DFT results

## C on Hf's site near the interface of monoclinic HfO2(001) on amorphous SiO2, 0.4 Å into monoclinic HfO$_{2}$ from interface 2, site bonded to 7 O
DFT-r2SCAN results
remark: one site in one model; includes a wider rearrangement of the stack; its depth differs with its charge; the same calculation in HSE06 missed its lab check
E(0/-2) − E$_{v}$, m-HfO$_{2}$: 3.66 eV